Task: estimate the r2SCAN+rVV10 result for the etch step (*O)3Si(OH) + H2O(g) + H2O(g) → (*O)2Si(OH)2 + *OH + H2O(g) (H2O breaking the Si-O back bond, with a second H2O as the proton's relay) on α-cristobalite SiO2(101) with 4.9 single silanols per nm² (1.63 nm² cell) (remark: this method missed its lab check on barriers; a better way to the gas may need less; a higher saddle may lie on the way).
Answer: largest cumulative energy rise from any state to a later one on the reaction and desorption pathway 1.85 eV